Computed values

## amorphous In-Zn oxide (In:Zn = 1:2), O atom (bonded to 3 In and 1 Zn; to 3 In without the defect; 2.71 Å from the defect) at an O vacancy holding two H (charge 0; as two H on metals; the missing O was bonded to 2 In and 2 Zn; nearest metals Zn at 1.9 Å, In at 2.4 Å, Zn at 2.6 Å, In at 2.8 Å and Zn at 3.0 Å)
r²SCAN results
remark: such values missed their lab check; a learned potential made the glass; the sign means little, as η is near 1
C_Q (e²qQ/h) of ¹⁷O: -3.61 MHz
EFG tensor asymmetry: 0.94

## cubic Y2O3 (Ia-3, #206), N-for-O substitution complexed with a N-for-O substitution (N(O)–N(O)), charge +3, spin 1/2, about C1 symmetry, nucleus: Y with 4 O at 2.15 to 2.19 Å and 2 N at 2.42 Å, 2.42 Å from the atom with the most spin
PBEsol on HSE06 geometries results
remark: the isotropic part lacks core polarization
isotropic hyperfine constant a of yttrium-89: 6.01 MHz
axial component b of the ⁸⁹Y hyperfine tensor (where A∥ = a + 2b): -5.04 MHz

## B-doped InGaZnO4 (R3m, 6.25% of Ga sites, 7.7×10²⁰ cm⁻³), crystal with Ga and Zn in separate layers, periodic array of neutral dopants, at the undoped r2SCAN lattice, a competing form, site symmetry 3m
r²SCAN results
remark: not checked against measurements
energy relative to the preferred form with site symmetry m: 0.30 eV
average B nearest-neighbor distance: 1.779 Å
minimum nearest-neighbour distance of B: 1.501 Å
longest bond length around B: 2.749 Å
B off-center displacement: 0.48 Å

## hydroxylated (-111) face of monoclinic-phase HfO2 with singly coordinated OH at 2.3 nm⁻² and bridging OH at 2.3 nm⁻², band of the Ti-Cl stretch of Cl bonded to Ti (mixed with the antisymmetric Hf-O stretch of O bonded to three Hf and Ti; antisymmetric Hf-O stretch of OH bonded to two Hf; one mode per cell) at the reacting site after the step O-H* + TiCl4 → O-TiCl3* + HCl, simulation cell of 1.3 nm²
r²SCAN+rVV10 results
remark: the product may have lower forms
avg. bond length (stretching bonds): 2.240 Å
longitudinal Cartesian force constant between the bonded atoms: 10.7 eV/Å²